Simulation summary

We ran DFT (r2SCAN) on an interstitial carbon atom (C_i) in NiSi (nickel monosilicide) in Pnma and found that its relaxation volume in a 192-site supercell is 9.1 Å3, its shortest defect–Si distance is 1.81 Å and its Bader charge of the C defect atom is -2.11 e.

We ran DFT (PBEsol) on w-AlN:La with La at 8.33% of cation sites ((0001) layer, -3% biaxial strain, one quasi-random Al44La4N48 structure, lowest polarization-inversion path found with no constraint on the path, 48 formula units) (remark: not checked against measurements) and found that its activation barrier for ferroelectric switching is 61.2 meV per formula unit.

We ran r2SCAN+rVV10 on NO on the AlN(0001) surface with 3/4 ML NH2 and 1/4 ML NH3 on the top Al atoms (associative (non-dissociative) adsorption at 1.00 nm⁻²) (remark: the slab has an unscreened polarization field) and found that its q_ads (Bader, net) is -0.11 e, its ΔE_vac on adsorption is 0.27 eV and its absolute Hirshfeld spin moment of the adsorbate is 0.99 μB.

We ran r2SCAN+rVV10 on a single Ir adatom on bare WC(0001), ending in W (remark: this method missed its lab check on metal adatoms) and found that its E_ads (vs. isolated atom, negative = bound) is -7.338 eV.

We ran ωB97M-V//ωB97X-D3(BJ) on the gas-phase dissociation tBuNH2⁺ → tBu + NH2⁺ (parent molecule: tert-butylamine) (remark: not checked against measurements) and found that its dissociation energy at 0 K is 6.17 eV.

When Gd- and Ta-codoped o-HfO2 (Pca2₁), Gd at 12.5% and Ta at 12.5% of the cation sublattice (zero stress, single Hf24Gd4Ta4O64 SQS, homogeneous polarization switching via Pbcm, O ions crossing the cation planes) is calculated with r2SCAN+rVV10 (remark: not checked against measurements), the activation barrier for ferroelectric switching is 141.0 meV per formula unit, the total energy change on polarization reversal with the dopant configuration frozen is 0.6 meV per formula unit and the spontaneous polarization Ps (half the switched charge along c) is 67.5 μC cm⁻².

When phosphorus on the carbon site next to nitrogen on the carbon site (P_C–N_C) in 4H-carborundum in P63mc (4H polytype, charge +1, spin 1/2, on the hexagonal site of C and the hexagonal site of C, about C1 symmetry, nucleus: C with 4 Si at 1.87 to 1.89 Å, 3.26 Å from the atom with the most spin) is calculated with hybrid DFT (HSE06) (remark: sensitive to the k-mesh; rough, as it's sensitive to the k-mesh), the A_iso(¹³C) is 24.4 MHz and the b(¹³C) (where A∥ = a + 2b) is 1.70 MHz.

When a pair of neutral Re and Hg atoms in vacuum (lowest unrestricted SCF solution located) is calculated with scalar-relativistic r2SCAN, the 2M_S at R = 2.8 Å is 5.